Simulation summary

## Al$_4$Pd$_3$PtLa$_2$ in P-4m2, no. 115, gallium incorporated on the aluminum sublattice (GaAl) (site 2 of 3), 1 of 16 replaced
DFT-PBEsol results
ΔE$_{sub}$: 0.06 eV

## AlGa$_4$In$_2$Sb$_7$ in Imm2, no. 44, selenium incorporated on the antimony sublattice (SeSb) (next to 1 Ga and 3 In), 1 of 14 replaced
DFT (r2SCAN) results
remark: doubtful
ΔE$_{sub}$: -0.18 eV

## InSb in P3m1, no. 156, palladium incorporated on the indium sublattice (PdIn), 1 of 18 replaced
DFT (r2SCAN) results
remark: doubtful
ΔE$_{sub}$: 1.09 eV

## CuZrHf$_4$ in P4/mmm, no. 123, tantalum incorporated on the zirconium sublattice (TaZr), 1 of 4 replaced
DFT-PBEsol results
ΔE$_{sub}$: 0.55 eV

## Ga$_3$In$_5$TeSe$_7$ in P3m1, no. 156, aluminum incorporated on the indium sublattice (AlIn) (site 5 of 5), 1 of 15 replaced
HSE06+D3(BJ) results
remark: doubtful: it includes the strain energy of another functional's geometry
ΔE$_{sub}$: -0.46 eV

## Al$_3$ZnPd$_4$La$_2$ in C222, no. 21, barium incorporated on the lanthanum sublattice (BaLa), 1 of 8 replaced
hybrid DFT (HSE06) results
remark: doubtful: it relaxed to a cell whose proportions differ from the given one's by over 8%
ΔE$_{sub}$: 1.21 eV

## Sn$_2$Pt$_5$ in P4/mmm, no. 123, gold incorporated on the platinum sublattice (AuPt) (12-fold site), 1 of 20 replaced
GAM results
ΔE$_{sub}$: 0.65 eV

## ordered Mg$_{0.25}$Hg$_{0.75}$S in P-43m, no. 215, indium incorporated on the magnesium sublattice (InMg), 1 of 4 replaced
r2SCAN+SOC results
ΔE$_{sub}$: 2.03 eV

## LaCN2F in Cmcm, Lu substituting for La, 1 in 6
DFT (LDA) results
remark: doubtful: it includes the strain energy of another functional's geometry
ΔE$_{sub}$: 0.69 eV

## Ag$_2$MgBa$_3$ in P4/mmm, no. 123, gold incorporated on the silver sublattice (AuAg), 1 of 8 replaced
DFT-PBEsol results
ΔE$_{sub}$: -0.92 eV

## Ba$_5$Sb$_4$ in P2$_1$/c, no. 14, lead incorporated on the antimony sublattice (PbSb) (7-fold site), 1 of 16 replaced
hybrid DFT (HSE06) results
ΔE$_{sub}$: 2.01 eV

## Pt$_3$VTe$_8$ in P-3m1, no. 164, bismuth incorporated on the platinum sublattice (Bi$_\text{Pt}$) (site 2 of 2), 1 of 9 replaced
r2SCAN+D3(BJ) results
ΔE$_{sub}$: 1.80 eV

## Ti$_4$HfN$_4$ in I4/m, no. 87, bismuth incorporated on the titanium sublattice (BiTi), 1 of 16 replaced
OFR2 results
remark: doubtful: it includes the strain energy of another functional's geometry
ΔE$_{sub}$: 7.88 eV

## ordered Ge$_{0.875}$Si$_{0.125}$ in Pm, no. 6, phosphorus incorporated on the germanium sublattice (PGe) (site 7 of 7), 1 of 28 replaced
SG4 results
remark: doubtful: it includes the strain energy of another functional's geometry
ΔE$_{sub}$: 0.39 eV

## VY$_2$PO$_8$ in I-4m2, no. 119, germanium incorporated on the phosphorus sublattice (Ge$_\text{P}$), 1 of 4 replaced
hybrid DFT (HSE06) results
remark: doubtful: it includes the strain energy of another functional's geometry
ΔE$_{sub}$: 6.18 eV

## Ga$_4$Ag$_6$Ca in P-6m2, no. 187, tin incorporated on the gallium sublattice (SnGa) (9-fold site), 1 of 12 replaced
DFT (r2SCAN) results
ΔE$_{sub}$: 0.42 eV